First-principles data

With DFT-HSE06, we obtain for C (carbon) (Fd3̄m, No. 227) (-2.4% uniaxial strain along [111]) a calculated VBM–CBM gap of 5.37 eV. Experiment gives unstrained C (diamond, Fd-3m) a band gap of 5.5 eV (298 K).

With rVV10, we obtain for SbClBr₂ (P1, No. 1) (remark: doubtful: it relaxed to a cell whose proportions differ from the given one's by over 8%) a volume per atom of 33.4 Å3/atom.

With DD-PBE0, we obtain for CuAlGaS3Br (Cm) a calculated VBM–CBM gap of 2.66 eV.

With SevenNet-l3i5 (machine-learned potential), we obtain for HfSnO4 (C2/c) a ΔHf of -2.52 eV atom⁻¹.

With BEEF-vdW, we obtain for HfS (hafnium monosulfide) (I4₁md, No. 109) (-1% biaxial strain in the (001) plane) (remark: without LO-TO splitting) a maximum zone-center phonon frequency (no LO-TO splitting) of 356 1/cm.

With DFT-PBEsol, we obtain for WPdNi4 (F-43m) a Poisson's ratio (Voigt–Reuss–Hill average) of 0.297, a longitudinal wave velocity of the polycrystalline aggregate of 5.906 km s⁻¹, a speed of sound (shear waves, polycrystal) of 3.172 km s⁻¹ and an elastic-constant Debye temperature TD of 465.0 K.

With GFN1-xTB (tight binding), we obtain for Si₇C (Amm2, No. 38) a calculated VBM–CBM gap of 0.00 eV.

With DFT-PBEsol, we obtain for In3Al2P2As3 (R3m) (-0.5% biaxial strain in the (0001) plane) a lowest q = 0 optical phonon frequency ν_opt (minus sign if imaginary) of 34.28 1/cm.